Simulation summary

r²SCAN predicts that orthorhombic Au1 Pd1 Sn8 [C222] has an enthalpy of formation of -0.06 eV per atom. r²SCAN predicts that cubic Bi3 Fe4 Sb1 V4 [P-43m] has a hole conductivity effective mass (directional harmonic mean) of 1.028 m₀, a G_VRH of 40.44 GPa, a polycrystalline Young's modulus (Hill) of 111.8 GPa, an energy relative to the composition-weighted average of VFeSb and VFeBi in their F-43m forms of 3.441 meV/atom, a Poisson's ratio (Voigt–Reuss–Hill average) of 0.382 and a polycrystalline longitudinal sound velocity of 4.672 km s⁻¹. r²SCAN predicts that the (11-20) face of rhombohedral C1 Si4 [R3m] (3.5 Å film) has an average nearest-neighbour interatomic distance of 2.019 Å, a film thickness (nucleus to nucleus) of 2.729 Å and a shortest nearest-neighbor distance of 1.765 Å. SevenNet-0 (machine-learned potential) gives Ni3PtGeSi3 [Pm] a K_0 of 149 GPa. GGA-PBEsol predicts that B substituting for C (next to 3 Hf, 1 Nb and 2 Ta) in Hf2TaNbC4 [P2/m] (12.5% B) (remark: doubtful: the k-mesh, or the interpolation on it, may be too coarse) has a density of states within about 0.4 eV of the Fermi energy of 0.285 states/eV per atom. GGA-PBEsol gives a (110) film of Fe (about 10 Å thick, with Ru for the outermost Fe) an E_vac − E_F of 5.30 eV. WC predicts that Al substituting for Cd (Al_Cd) (site 2 of 4) in rhombohedral Cd4 S3 Se2 Zn1 [R3m] (8.33% Al) (remark: doubtful) has a net spin magnetisation per cell of 0.368 μB and a maximum atom-resolved spin moment of 0.027 μB. PET-OMat-S (machine-learned potential) gives PtCoO2 [R-3m] a mean atomic volume of 10.5 Å^3/atom.